## trigonal ordered Cd0.5Hg0.5Te [P3m1, no. 156], +1% isotropic strain within the (0001) plane
DFT-PBEsol results
volume: 34.6 A^3/atom